Computed values

DFT (r2SCAN) predicts that NdTh2As4 (I-42d, #122) has an average volume per atom of 25.2 Å³/atom.
hybrid DFT (HSE06) predicts that rock-salt magnesium sulfide (wavelength: 193) has a n(193 nm, HSE06) of 3.66 and a double refraction at 193 nm calculated from HSE06 hybrid-functional bands of 0.000.